Computed values

1. BiCdSbO6 (space group P312): r2SCAN (remark: no self-trapped carrier was found) electron self-trapping energy 0.00 eV
2. TlVO2(SeO3) (space group Pna2_1): r2SCAN electron self-trapping energy 0.62 eV, depth of the self-trapped electron's level 1.34 eV, depth of the level of an electron self-trapped on V 1.34 eV